Calculated properties

According to HSE06, MgCu2SiS2Se2 [Fmm2] (remark: without LO-TO splitting) has a highest Γ-point phonon frequency of 482 cm-1.